Calculated properties

Calculations on IrTa₃ (space group Pm3̄n) (cell parameters taken from Mo₃Ir) with PET-OMAD-S (machine-learned potential) yield a lowest zone-centre optic mode frequency (negative when imaginary) of 122.8 cm⁻¹.